Simulation summary

When Co4GeB [Pnma] is calculated with DFT (r2SCAN), the electric field gradient V_zz at Ge is 10.2 ×10²¹ V/m², the asymmetry parameter of the electric field gradient at Ge is 0.97, the Ge quadrupolar coupling constant C_Q (absolute value) is 48.3 MHz, the Ge NQR frequency ν_NQR (highest line) is 7.39 MHz, the electric field gradient V_zz at B is 0.29 ×10²¹ V/m² and the asymmetry parameter of the electric field gradient at B is 0.44.
When Y5ScCu4 [P4/mmm] is calculated with DFT (r2SCAN), the occupation n_4d per Y atom is 2.3, the normalized first moment of the occupied Y 4d projected density of states about E_F is -1.76 eV, the occupation n_3d per Sc atom is 1.7, the normalized first moment of the occupied Sc 3d projected density of states about E_F is -0.75 eV, the occupation n_3d per Cu atom is 9.7 and the normalized first moment of the occupied Cu 3d projected density of states about E_F is -3.15 eV.
When Au₆Sr₅Ba [Cmmm, #65] is calculated with DFT (r2SCAN), the ⟨V_Bader⟩(Ba) is 26.3 Å^3, the ⟨V_Bader⟩(Sr) is 19.6 Å^3 and the ⟨V_Bader⟩(Au) is 35.8 Å^3.
When Ti5Ir6Al [Immm] is calculated with DFT (r2SCAN), the occupation n_3d per Ti atom is 2.8, the normalized first moment of the occupied Ti 3d projected density of states about E_F is -2.71 eV, the occupation n_5d per Ir atom is 8.0, the normalized first moment of the occupied Ir 5d projected density of states about E_F is -3.46 eV, the occupation n_3p per Al atom is 2.5 and the normalized first moment of the occupied Al 3p projected density of states about E_F is -4.32 eV.
When Rh₂PtRb₂S₄ [Fmmm, #69] is calculated with hybrid DFT (HSE06), the computed band gap E_g is 0.84 eV.
We ran DFT (r2SCAN) on SnMgLi₂Cl₆ [R3, #146] and found that its VB1–VB2 splitting is 1.28 eV.
We ran r2SCAN+rVV10 on MnP₂S₆ [R3, #146] and found that its occupation n_3d per Mn atom is 5.3, its DOS-weighted average of E − E_VBM over occupied Mn 3d states is -3.19 eV, its occupation n_3p per P atom is 2.9, its occupation n_3p per S atom is 4.5 and its DOS-weighted average of E − E_VBM over occupied S 3p states is -2.64 eV.
When Rh₂Pt₃Se₁₀ [P3̄m1, #164] is calculated with r2SCAN+rVV10, the shear modulus of elasticity is 29.3 GPa, the E is 74.6 GPa, the Poisson ratio is 0.27, the volumetric mass density is 8.64 g/cm^3, the B is 39.8 GPa and the universal anisotropic index is 2.3.
We ran r2SCAN+rVV10 on C₁₃H₂₀BrNO₄ [P1̄, #2] and found that its convex hull distance ΔE_hull is 176 meV per atom, its E_coh is 4.53 eV/atom and its volumetric mass density is 1.62 g/cm^3.
We ran DFT (r2SCAN) on Ru₅NbTa₄ [P4/mmm, #123] and found that its net spin moment μ_S from a spin-orbit calculation is 0.40 μB per formula unit.
When Zn₅Rh₆B [Immm, #71] is calculated with DFT (r2SCAN), the volume-normalized absorption cross section of a small nanosphere in water (400–700 nm) is 18 μm²/μm³ and the volume-normalized absorption cross section of a small nanosphere in water (700–1350 nm) is 7.2 μm²/μm³.
We ran r2SCAN+rVV10 on C₁₈H₁₇BrN₂O₂ [P2₁, #4] and found that its electron effective mass along the a axis is 3.6 m_0, its electron mass parallel to the b-axis is 17 m_0 and its effective electron mass along c* is 37 m_0.
We ran r2SCAN+U+rVV10 on C₁₀H₁₆CoO₁₀ [P1̄, #2] and found that its hole mass 4° off the bc-plane normal is 2.8 m_0 and its hole effective mass along [010] is 10 m_0.
We ran DFT (r2SCAN) on AuPtScY [P4mm, #99] and found that its Im ε_inter at ħω = 3 eV is 5.2 and its Im ε_inter at ħω = 5 eV is 10.
We ran hybrid DFT (HSE06) on Ag₂BaSiTe₄ [I222, #23] and found that its computed direct band gap is 0.18 eV, its computed band gap in the presence of spin-orbit coupling is 0.27 eV and its computed minimum direct band gap with spin-orbit coupling is 0.27 eV.
When Au₃Pd₂La₃ [Cmcm, #63] is calculated with DFT (r2SCAN), the energy width ΔE of the hyperbolic window is 0.00 eV and the average interband dielectric loss factor ε″ over the 800–2500 nm band is 39.